Relaxed structures from a DFT study of the Si vacancy at the C core of the 90° Shockley partial in SiC (F-43m)

They can include metastable forms and reference structures, such as a clean host or a free molecule. Learned potentials proposed many of the starting structures, and made any amorphous part.

The defect in the dipole's cell (C288Si287, charge +2, net moment 2 μB), relaxed in r2SCAN:
575
Lattice="15.0888 -15.1411 0.0158 16.9147 15.1411 -0.0209 0 0 12.3218" pbc="T T T"
C 8.448 -7.868 0.007
C 15.643 -5.363 0.005
C 20.922 -5.394 0.007
Si 22.695 -4.805 0.019
Si 6.601 -4.699 0.007
Si 17.428 -4.74 0.004
C 22.741 -2.929 0.018
C 27.828 -2.897 0.017
C 6.525 -2.805 0.003
C 12.193 -2.818 0.002
C 17.533 -2.849 0.004
Si 2.874 -2.201 0.008
Si 14.034 -2.196 0.006
C 2.622 -0.311 0.025
C 14.297 -0.311 0.011
Si 0.809 0.323 -0.001
Si 16.104 0.324 0.002
Si 6.047 0.366 0.02
C 16.285 2.211 0.005
C 11.069 2.347 -0.005
Si 18.089 2.839 0.001
Si 23.571 2.78 0.019
Si 12.827 2.905 0.003
C 18.159 4.729 0.004
C 23.559 4.707 0.001
C 12.866 4.77 0.009
Si 19.958 5.345 0.005
Si 14.631 5.382 0.006
Si 25.364 5.353 -0.011
C 9.339 7.243 0
C 19.971 7.246 0.002
C 14.634 7.26 0.009
Si 11.1 7.861 0.024
Si 16.4 7.889 0.001
Si 21.759 7.885 0.001
C 16.36 9.777 -0.003
C 21.732 9.787 -0.008
Si 12.819 10.367 0.011
Si 18.126 10.407 -0.008
C 18.029 12.298 -0.017
Si 14.461 12.914 -0.015
Si 10.926 0.506 0.126
C 11.072 9.73 0.055
Si 24.481 -2.282 0.183
C 25.145 -0.457 0.518
Si 8.802 0.511 1.179
C 26.507 -0.464 1.299
C 13.058 -12.93 1.536
Si 14.82 -12.292 1.544
C 14.742 -10.405 1.544
C 20.033 -10.371 1.531
Si 11.156 -9.775 1.542
Si 16.507 -9.773 1.545
C 11.142 -7.867 1.541
C 16.489 -7.889 1.544
C 21.775 -7.887 1.541
Si 18.257 -7.262 1.544
Si 12.938 -7.244 1.544
C 18.281 -5.384 1.545
C 7.551 -5.297 1.543
C 12.969 -5.344 1.546
Si 20.051 -4.783 1.546
Si 9.367 -4.662 1.507
Si 14.773 -4.728 1.546
C 20.121 -2.91 1.541
C 9.408 -2.73 1.452
Si 21.891 -2.344 1.543
Si 11.333 -2.154 1.528
Si 16.697 -2.208 1.543
C 22.099 -0.515 1.479
C 16.957 -0.321 1.539
Si 18.792 0.303 1.51
Si 30.169 0.319 1.508
C 3.263 2.227 1.53
C 13.648 2.225 1.544
C 18.978 2.189 1.535
C 8.45 2.319 1.469
Si 20.816 2.78 1.53
Si 26.331 2.799 1.517
Si 4.983 2.904 1.514
Si 15.43 2.854 1.544
Si 10.203 2.952 1.529
C 15.497 4.739 1.545
C 20.862 4.689 1.545
C 26.281 4.718 1.523
C 10.22 4.798 1.541
Si 6.697 5.399 1.51
Si 11.989 5.389 1.548
Si 17.278 5.368 1.542
C 22.672 7.247 1.542
C 17.291 7.258 1.541
Si 13.746 7.88 1.549
Si 19.073 7.886 1.538
C 19.041 9.783 1.534
Si 15.459 10.398 1.537
Si 20.82 10.425 1.531
C 15.363 12.286 1.524
Si 17.106 12.93 1.521
C 16.886 14.822 1.514
Si 23.544 -7.297 1.553
Si 7.548 -7.23 1.552
C 23.535 -5.448 1.563
Si 25.274 -4.821 1.628
C 3.824 -2.817 1.552
C 14.88 -2.834 1.55
Si 26.937 -2.31 1.56
Si 5.608 -2.153 1.565
C 5.336 -0.263 1.609
C 11.741 -0.294 1.59
Si 3.474 0.344 1.559
Si 13.501 0.338 1.561
C 24.499 2.343 1.569
Si 22.667 5.321 1.554
C 11.985 7.253 1.56
C 13.707 9.758 1.552
C 25.229 -2.96 1.719
C 9.09 -0.277 2.912
Si 8.595 -2.112 3.026
C 29.261 -0.33 3.004
Si 21.426 0.232 2.993
Si 27.386 0.285 2.956
C 27.254 2.176 3.043
Si 7.582 2.951 3.018
C 7.581 4.8 3.046
C 15.718 -12.927 3.084
Si 17.465 -12.286 3.088
C 12.058 -10.415 3.081
C 17.396 -10.405 3.085
Si 13.841 -9.779 3.083
Si 19.149 -9.766 3.081
C 8.445 -7.882 3.089
C 13.825 -7.884 3.083
C 19.129 -7.896 3.084
Si 15.608 -7.258 3.084
Si 20.891 -7.287 3.084
Si 10.24 -7.227 3.079
C 15.642 -5.367 3.085
C 20.893 -5.431 3.09
C 10.257 -5.299 3.069
Si 22.658 -4.869 3.096
Si 12.081 -4.703 3.085
Si 17.426 -4.744 3.085
Si 6.652 -4.645 3.089
C 22.647 -3.04 3.094
C 17.53 -2.854 3.085
C 27.829 -2.889 3.102
C 12.163 -2.802 3.096
C 6.646 -2.673 3.089
Si 2.866 -2.203 3.085
Si 14.023 -2.191 3.092
Si 19.319 -2.245 3.078
C 19.602 -0.354 3.078
C 2.627 -0.31 3.084
C 14.296 -0.306 3.111
Si 0.821 0.324 3.066
Si 16.111 0.325 3.088
Si 10.868 0.357 3.098
C 21.702 2.104 3.102
C 11.017 2.242 3.064
C 16.291 2.212 3.08
C 5.828 2.345 3.066
Si 23.573 2.697 3.136
Si 18.095 2.838 3.075
Si 29.047 2.827 3.051
Si 12.793 2.863 3.079
C 12.846 4.742 3.086
C 18.164 4.73 3.078
C 23.563 4.656 3.108
Si 19.963 5.348 3.078
Si 25.363 5.332 3.072
Si 9.344 5.402 3.077
Si 14.62 5.368 3.084
C 14.627 7.249 3.086
C 9.336 7.254 3.086
C 19.981 7.255 3.076
Si 11.101 7.858 3.105
Si 16.396 7.883 3.08
Si 21.774 7.898 3.078
C 11.077 9.719 3.131
C 16.357 9.771 3.076
C 21.763 9.824 3.071
Si 12.818 10.367 3.095
Si 18.123 10.404 3.071
C 18.023 12.294 3.061
Si 14.455 12.922 3.053
Si 6.001 0.5 3.197
Si 24.305 -2.331 3.251
C 23.691 -0.666 4.181
Si 8.12 0.517 4.269
C 26.706 -0.374 4.54
C 13.042 -12.936 4.615
Si 14.813 -12.299 4.622
C 14.737 -10.41 4.625
C 20.032 -10.369 4.63
Si 11.154 -9.78 4.622
Si 16.504 -9.776 4.625
C 11.14 -7.873 4.618
C 16.486 -7.891 4.626
C 21.776 -7.886 4.625
Si 18.254 -7.265 4.624
Si 23.544 -7.289 4.642
Si 7.545 -7.236 4.629
Si 12.936 -7.248 4.622
C 12.969 -5.351 4.621
C 18.277 -5.386 4.628
C 7.549 -5.304 4.628
Si 20.046 -4.794 4.63
Si 9.364 -4.667 4.622
Si 14.772 -4.731 4.625
C 20.105 -2.915 4.633
C 3.808 -2.833 4.619
C 14.882 -2.84 4.626
C 9.401 -2.734 4.622
Si 21.863 -2.415 4.623
Si 26.945 -2.263 4.632
Si 5.579 -2.157 4.625
Si 16.694 -2.208 4.625
C 22.322 -0.552 4.555
C 16.947 -0.322 4.622
Si 3.421 0.339 4.638
Si 13.444 0.345 4.647
Si 18.754 0.31 4.611
Si 30.151 0.313 4.562
C 3.258 2.227 4.617
C 13.638 2.226 4.623
C 18.961 2.196 4.616
C 8.44 2.32 4.555
Si 20.787 2.803 4.617
Si 26.351 2.807 4.613
Si 4.981 2.908 4.62
Si 10.198 2.909 4.599
Si 15.428 2.85 4.619
C 15.495 4.737 4.623
C 20.85 4.702 4.618
C 26.28 4.706 4.61
C 10.216 4.771 4.612
Si 22.657 5.325 4.631
Si 6.699 5.397 4.597
Si 11.984 5.379 4.628
Si 17.278 5.364 4.619
C 11.983 7.246 4.639
C 22.669 7.247 4.619
C 17.29 7.254 4.619
Si 13.746 7.873 4.627
Si 19.071 7.881 4.616
C 13.709 9.749 4.627
C 19.037 9.777 4.61
Si 15.459 10.397 4.614
Si 20.815 10.416 4.609
C 15.362 12.289 4.598
Si 17.106 12.93 4.597
C 16.886 14.823 4.577
C 23.533 -5.433 4.652
Si 25.28 -4.816 4.684
C 25.246 -2.941 4.741
Si 11.295 -2.157 4.651
C 5.183 -0.287 4.676
C 11.577 -0.269 4.693
C 24.559 2.108 4.711
Si 25.012 0.28 5.06
C 7.826 -0.287 5.982
C 10.271 -5.328 6.149
Si 8.321 -2.147 6.098
C 19.617 -0.344 6.127
C 29.36 -0.338 6.118
Si 21.457 0.269 6.124
Si 27.576 0.264 6.081
C 21.683 2.152 6.146
C 5.876 2.254 6.145
Si 29.048 2.833 6.145
Si 7.588 2.937 6.106
C 7.58 4.788 6.131
C 18.028 12.297 6.142
Si 14.466 12.908 6.139
C 15.712 -12.928 6.164
Si 17.46 -12.285 6.169
C 12.055 -10.414 6.164
C 17.397 -10.4 6.166
Si 13.839 -9.777 6.166
Si 19.148 -9.747 6.163
C 8.444 -7.884 6.17
C 13.823 -7.883 6.165
C 19.135 -7.876 6.165
Si 15.606 -7.256 6.166
Si 20.903 -7.264 6.167
Si 10.242 -7.241 6.16
C 15.64 -5.365 6.168
C 20.92 -5.391 6.174
Si 22.691 -4.803 6.197
Si 6.6 -4.701 6.167
Si 12.089 -4.716 6.162
Si 17.425 -4.74 6.169
C 22.737 -2.913 6.201
C 27.833 -2.91 6.166
C 6.525 -2.806 6.164
C 12.191 -2.822 6.162
C 17.529 -2.849 6.169
Si 2.874 -2.201 6.167
Si 14.031 -2.198 6.166
Si 19.32 -2.23 6.171
C 2.622 -0.311 6.184
C 14.293 -0.313 6.167
Si 0.81 0.322 6.157
Si 16.097 0.324 6.156
Si 6.047 0.366 6.182
C 16.282 2.211 6.16
C 27.266 2.156 6.151
C 11.069 2.346 6.155
Si 18.085 2.841 6.157
Si 23.536 2.751 6.213
Si 12.828 2.905 6.162
C 18.158 4.73 6.16
C 23.553 4.671 6.174
C 12.866 4.769 6.168
Si 19.955 5.348 6.159
Si 25.355 5.329 6.155
Si 9.345 5.389 6.151
Si 14.631 5.382 6.165
C 9.338 7.242 6.162
C 19.969 7.246 6.157
C 14.634 7.259 6.167
Si 11.099 7.86 6.181
Si 16.4 7.888 6.16
Si 21.758 7.881 6.157
C 11.071 9.73 6.207
C 16.36 9.776 6.155
C 21.731 9.785 6.15
Si 12.822 10.36 6.166
Si 18.126 10.406 6.15
Si 10.928 0.505 6.285
Si 24.511 -2.317 6.353
C 25.086 -0.488 6.828
Si 8.801 0.511 7.342
C 26.605 -0.492 7.486
C 9.407 -2.732 7.613
C 8.451 2.318 7.63
C 13.056 -12.934 7.697
Si 14.818 -12.294 7.704
C 14.741 -10.406 7.705
C 20.033 -10.371 7.692
Si 11.135 -9.8 7.706
Si 16.507 -9.772 7.706
C 11.131 -7.884 7.703
C 16.491 -7.886 7.705
C 21.776 -7.886 7.702
Si 12.93 -7.253 7.706
Si 18.26 -7.256 7.706
Si 23.546 -7.298 7.716
Si 7.546 -7.232 7.712
C 12.964 -5.351 7.707
C 18.288 -5.374 7.708
C 23.54 -5.449 7.727
C 7.55 -5.298 7.703
Si 20.06 -4.762 7.713
Si 9.366 -4.664 7.668
Si 14.769 -4.731 7.709
C 20.14 -2.877 7.71
C 3.823 -2.816 7.712
C 14.873 -2.836 7.712
Si 21.911 -2.283 7.73
Si 26.966 -2.33 7.723
Si 5.607 -2.153 7.725
Si 11.332 -2.156 7.688
Si 16.688 -2.207 7.707
C 22.17 -0.392 7.676
C 11.74 -0.295 7.749
C 16.93 -0.32 7.696
Si 3.473 0.343 7.72
Si 13.5 0.337 7.72
Si 18.747 0.31 7.679
Si 30.177 0.315 7.666
C 3.263 2.227 7.691
C 13.648 2.225 7.704
C 18.96 2.197 7.695
Si 26.274 2.736 7.701
Si 20.791 2.81 7.704
Si 4.983 2.904 7.675
Si 15.43 2.853 7.704
Si 10.204 2.951 7.69
C 15.497 4.739 7.705
C 20.849 4.708 7.701
C 26.247 4.67 7.689
C 10.221 4.796 7.702
Si 22.656 5.33 7.715
Si 6.697 5.4 7.671
Si 11.99 5.388 7.708
Si 17.278 5.368 7.702
C 11.985 7.253 7.719
C 17.291 7.258 7.701
C 22.669 7.251 7.699
Si 13.746 7.878 7.71
Si 19.072 7.886 7.697
C 13.707 9.755 7.71
C 19.04 9.784 7.693
Si 15.46 10.396 7.697
Si 20.819 10.426 7.69
C 15.365 12.283 7.683
Si 17.107 12.928 7.681
C 16.891 14.82 7.673
Si 25.287 -4.835 7.793
C 5.334 -0.263 7.77
C 24.383 2.113 7.8
C 25.259 -2.991 7.887
Si 23.913 0.244 8.055
C 9.093 -0.277 9.073
Si 27.416 0.276 9.116
C 15.719 -12.927 9.243
Si 17.466 -12.285 9.249
C 12.056 -10.417 9.242
C 17.398 -10.404 9.245
Si 13.839 -9.779 9.243
Si 19.15 -9.762 9.241
C 8.444 -7.878 9.249
C 13.825 -7.885 9.244
C 19.132 -7.891 9.244
Si 15.608 -7.256 9.245
Si 20.894 -7.279 9.244
Si 10.239 -7.227 9.24
C 15.643 -5.366 9.246
C 20.902 -5.421 9.25
C 10.257 -5.299 9.23
Si 12.08 -4.703 9.246
Si 17.427 -4.739 9.247
Si 6.652 -4.642 9.249
C 17.529 -2.85 9.246
C 6.646 -2.671 9.249
Si 2.865 -2.203 9.246
Si 19.317 -2.229 9.247
Si 8.596 -2.111 9.186
C 2.625 -0.31 9.246
C 19.546 -0.339 9.229
C 29.283 -0.333 9.168
Si 0.82 0.323 9.229
Si 21.337 0.267 9.201
C 11.018 2.242 9.225
C 16.287 2.212 9.245
C 27.253 2.172 9.209
C 5.828 2.345 9.227
Si 18.09 2.841 9.242
Si 29.042 2.827 9.211
Si 12.794 2.863 9.241
Si 7.582 2.95 9.179
C 12.847 4.742 9.247
C 18.162 4.734 9.242
C 7.582 4.799 9.206
Si 25.356 5.338 9.235
Si 9.345 5.4 9.237
Si 14.621 5.368 9.246
Si 19.959 5.357 9.244
C 14.627 7.249 9.249
C 9.339 7.251 9.246
C 19.979 7.262 9.238
Si 16.396 7.883 9.242
Si 21.772 7.906 9.237
C 16.356 9.772 9.238
C 21.762 9.829 9.23
Si 18.122 10.403 9.233
C 18.022 12.294 9.223
Si 14.463 12.919 9.218
Si 22.666 -4.85 9.259
C 22.673 -3.022 9.258
C 27.843 -2.899 9.27
C 12.161 -2.802 9.257
Si 14.02 -2.192 9.254
C 14.29 -0.306 9.274
Si 16.104 0.326 9.254
Si 10.87 0.356 9.259
C 21.664 2.155 9.259
Si 23.535 2.777 9.323
C 23.548 4.693 9.273
Si 11.105 7.853 9.268
C 11.085 9.708 9.298
Si 12.824 10.362 9.26
Si 24.35 -2.34 9.438
Si 6.002 0.5 9.36
C 23.839 -0.505 9.901
Si 8.119 0.516 10.427
C 22.314 -0.51 10.575
C 26.734 -0.362 10.695
Si 30.15 0.314 10.73
C 8.441 2.32 10.715
C 16.885 14.824 10.744
C 13.047 -12.934 10.772
Si 14.816 -12.297 10.781
C 14.74 -10.408 10.784
C 20.032 -10.368 10.79
Si 11.159 -9.769 10.782
Si 16.507 -9.774 10.785
C 11.144 -7.865 10.779
C 16.489 -7.888 10.786
C 21.779 -7.885 10.784
Si 18.258 -7.259 10.784
Si 23.547 -7.288 10.8
Si 7.545 -7.226 10.789
Si 12.939 -7.244 10.783
C 18.284 -5.38 10.787
C 23.543 -5.435 10.806
C 7.55 -5.297 10.788
C 12.971 -5.347 10.782
Si 20.056 -4.776 10.787
Si 9.365 -4.663 10.782
Si 14.774 -4.729 10.785
C 20.129 -2.9 10.785
C 3.808 -2.832 10.781
C 14.882 -2.838 10.787
C 9.402 -2.732 10.782
Si 21.897 -2.34 10.777
Si 26.95 -2.259 10.795
Si 5.578 -2.155 10.786
Si 11.295 -2.155 10.813
Si 16.694 -2.207 10.787
C 5.181 -0.287 10.838
C 16.941 -0.32 10.79
Si 3.42 0.338 10.8
Si 13.445 0.346 10.813
Si 18.749 0.313 10.777
C 3.258 2.227 10.778
C 13.638 2.226 10.786
C 18.959 2.201 10.785
Si 20.788 2.814 10.788
Si 26.353 2.832 10.774
Si 4.98 2.909 10.78
Si 10.198 2.909 10.761
Si 15.428 2.851 10.784
C 15.495 4.737 10.786
C 20.847 4.715 10.787
C 26.289 4.728 10.769
C 10.217 4.77 10.773
Si 6.7 5.399 10.757
Si 11.985 5.378 10.79
Si 17.278 5.365 10.783
Si 22.65 5.354 10.794
C 11.984 7.244 10.804
C 17.29 7.255 10.782
C 22.665 7.267 10.781
Si 13.746 7.873 10.792
Si 19.072 7.882 10.78
C 13.71 9.75 10.795
C 19.037 9.778 10.773
Si 15.459 10.399 10.779
Si 20.815 10.418 10.771
C 15.363 12.29 10.766
Si 17.107 12.93 10.762
Si 25.293 -4.814 10.853
C 25.265 -2.954 10.917
C 11.579 -0.268 10.856
C 24.569 2.172 10.855
Si 24.988 0.316 11.081
C 7.826 -0.286 12.141
Si 21.571 0.244 12.215
Si 27.554 0.297 12.233
C 15.713 -12.927 12.325
Si 17.46 -12.284 12.329
C 12.066 -10.402 12.323
C 17.397 -10.4 12.326
Si 13.846 -9.771 12.325
Si 19.148 -9.747 12.323
C 13.827 -7.877 12.325
C 19.136 -7.876 12.325
Si 15.61 -7.254 12.326
Si 20.904 -7.265 12.324
Si 10.247 -7.231 12.32
C 10.274 -5.32 12.31
Si 12.092 -4.712 12.322
Si 19.331 -2.232 12.317
Si 8.321 -2.146 12.259
C 19.651 -0.348 12.277
C 29.343 -0.332 12.29
C 21.724 2.142 12.303
C 27.289 2.186 12.302
C 5.876 2.255 12.305
Si 29.063 2.845 12.299
Si 7.588 2.937 12.266
C 7.58 4.789 12.291
Si 9.345 5.389 12.312
